Computed values

Within PBEsol on HSE06 geometries, interstitial Co in monoclinic HfO2 [P21/c] (charge +2, spin 1/2, about Ci symmetry) is found to have a total cobalt spin population of 0.95 electrons, a total hafnium spin population of -0.01 electrons and a total oxygen spin population of 0.06 electrons.

Within PBEsol on HSE06 geometries, a Co substitutional on Zn (Co_Zn) in zincite (ZnO) (q = 0, S = 3/2, approximately C_3v symmetry) (remark: not a gapped ground state in this method) is found to have a total cobalt spin population of 2.68 electrons, a total oxygen spin population of 0.43 electrons and a total zinc spin population of -0.11 electrons.